First-principles data

formula	symmetry	theory	mean distance from the S site to its 6 nearest neighbours [Å]
Pb₅SnS₆	C2/m	DFT-HSE06	2.971
MgSn₅S₆	C2/m	DFT-HSE06	2.886